{"formula": "Ag7Cu2", "sg": "R-3, rhombohedral", "case": "Ni_Cu, 1 in 8", "xc": "HSE06", "density of states N(E) averaged over approximately E_F ± 0.4 eV [states/eV per atom]": 0.223}